Crystal & System & Theory & Remark & Result \\
\hline
an isolated pair of neutral Ni and W atoms & lowest electronic state found, spin-unrestricted & scalar-relativistic r²SCAN & - & number of excess majority-spin electrons at a distance of 1.4 Å 4; number of excess majority-spin electrons at a distance of 1.5 Å 4; number of excess majority-spin electrons at a distance of 1.6 Å 4; number of excess majority-spin electrons at a distance of 1.8 Å 4; number of excess majority-spin electrons at a distance of 2 Å 4 \\
potassium–hafnium neutral-atom pair in isolation & spin treatment: unrestricted, state: lowest found & scalar-relativistic r²SCAN & - & number of excess majority-spin electrons at a distance of 0.7 Å 3; number of excess majority-spin electrons at a distance of 0.8 Å 1; number of excess majority-spin electrons at a distance of 0.9 Å 1; number of excess majority-spin electrons at a distance of 1 Å 1; number of excess majority-spin electrons at a distance of 1.1 Å 1; number of excess majority-spin electrons at a distance of 1.2 Å 3 \\
isolated neutral Fe–Fe diatomic system & spin treatment: unrestricted, state: lowest found & scalar-relativistic r²SCAN & - & number of excess majority-spin electrons at a distance of 0.25 Å 2; number of excess majority-spin electrons at a distance of 0.3 Å 2; number of excess majority-spin electrons at a distance of 0.35 Å 2; number of excess majority-spin electrons at a distance of 0.4 Å 2; number of excess majority-spin electrons at a distance of 0.45 Å 0.00; number of excess majority-spin electrons at a distance of 0.5 Å 0.00 \\
copper–bismuth neutral-atom pair in isolation & spin treatment: unrestricted, state: lowest found & scalar-relativistic LDA & unlike r2SCAN's & number of excess majority-spin electrons at a distance of 0.35 Å 4; number of excess majority-spin electrons at a distance of 1.1 Å 0.00 \\
calcium–barium neutral-atom pair in isolation & spin treatment: unrestricted, state: lowest found & scalar-relativistic r²SCAN & the basis may hold a barely bound electron too tightly & number of excess majority-spin electrons at a distance of 0.6 Å 2 \\
an isolated pair of neutral Si and Re atoms & lowest electronic state found, spin-unrestricted & scalar-relativistic Hartree-Fock & unlike r2SCAN's & number of excess majority-spin electrons at a distance of 1.2 Å 3 \\
titanium–iridium neutral-atom pair in isolation & spin treatment: unrestricted, state: lowest found & scalar-relativistic MP2 & unlike r2SCAN's & number of excess majority-spin electrons at a distance of 0.45 Å 1 \\
scandium–silver neutral-atom pair in isolation & spin treatment: unrestricted, state: lowest found & scalar-relativistic r²SCAN & - & number of excess majority-spin electrons at a distance of 1.3 Å 2; number of excess majority-spin electrons at a distance of 1.4 Å 2; number of excess majority-spin electrons at a distance of 1.5 Å 2; number of excess majority-spin electrons at a distance of 1.6 Å 2; number of excess majority-spin electrons at a distance of 1.8 Å 2; number of excess majority-spin electrons at a distance of 2 Å 2 \\
ruthenium–palladium neutral-atom pair in isolation & spin treatment: unrestricted, state: lowest found & scalar-relativistic r²SCAN & - & number of excess majority-spin electrons at a distance of 0.35 Å 4; number of excess majority-spin electrons at a distance of 0.4 Å 2; number of excess majority-spin electrons at a distance of 0.45 Å 2; number of excess majority-spin electrons at a distance of 0.5 Å 4; number of excess majority-spin electrons at a distance of 0.7 Å 2; number of excess majority-spin electrons at a distance of 0.8 Å 2 \\
nitrogen–rhenium neutral-atom pair in isolation & spin treatment: unrestricted, state: lowest found & scalar-relativistic CCSD(T) & unlike r2SCAN's & number of excess majority-spin electrons at a distance of 1.3 Å 2; number of excess majority-spin electrons at a distance of 1.4 Å 2; number of excess majority-spin electrons at a distance of 1.5 Å 2 \\
phosphorus–titanium neutral-atom pair in isolation & spin treatment: unrestricted, state: lowest found & scalar-relativistic r²SCAN & spin-contaminated, so the true ground state's may differ & number of excess majority-spin electrons at a distance of 0.6 Å 1; number of excess majority-spin electrons at a distance of 0.8 Å 1; number of excess majority-spin electrons at a distance of 1.2 Å 1 \\
aluminum–cobalt neutral-atom pair in isolation & spin treatment: unrestricted, state: lowest found & scalar-relativistic r²SCAN & spin-contaminated, so the true ground state's may differ & number of excess majority-spin electrons at a distance of 1 Å 0.00; number of excess majority-spin electrons at a distance of 1.8 Å 2 \\
an isolated pair of neutral P and K atoms & lowest electronic state found, spin-unrestricted & scalar-relativistic r²SCAN & - & number of excess majority-spin electrons at a distance of 0.45 Å 0.00; number of excess majority-spin electrons at a distance of 0.5 Å 0.00; number of excess majority-spin electrons at a distance of 0.6 Å 0.00; number of excess majority-spin electrons at a distance of 0.7 Å 2; number of excess majority-spin electrons at a distance of 0.8 Å 4; number of excess majority-spin electrons at a distance of 0.9 Å 0.00 \\
bromine–iodine neutral-atom pair in isolation & spin treatment: unrestricted, state: lowest found & scalar-relativistic Hartree-Fock & unlike r2SCAN's & number of excess majority-spin electrons at a distance of 0.7 Å 4 \\
a free neutral Se atom & lowest spin-unrestricted state found & scalar-relativistic r²SCAN & - & net number of unpaired spins 2; highest occupied orbital energy -5.98 eV \\
carbon–antimony neutral-atom pair in isolation & spin treatment: unrestricted, state: lowest found & scalar-relativistic r²SCAN & - & number of excess majority-spin electrons at a distance of 1.8 Å 1 \\